Al4P3As (space group R3m), (11-20) facet, d_slab = 5.9 Å by HSE06 -> calculated energy gap 1.04 eV
MgRuN2 (space group R3m), (11-20) facet, d_slab = 4.9 Å by PBE -> calculated energy gap 0.00 eV
KAlF4 (space group I-4m2), (100) facet, d_slab = 14.6 Å by HSE06@PBE -> calculated energy gap 8.36 eV
LiAu3 (space group Pm-3m) by MS2 -> calculated energy gap 0.00 eV
Zn3SSe2 (space group Cmc21), (100) facet, d_slab = 11.7 Å by HSE06@PBE -> calculated energy gap 3.19 eV
Hf2ZrS6 (space group C2/m), 2D sheet, 1L by LDA -> calculated energy gap 1.01 eV
GaAlNP (space group P3m1), (11-20) facet, d_slab = 8.9 Å by PBE -> calculated energy gap 0.58 eV
Sr2PbO4-type Cd2SnO4, (010) facet, d_slab = 14.9 Å by HSE06@PBE -> calculated energy gap 1.90 eV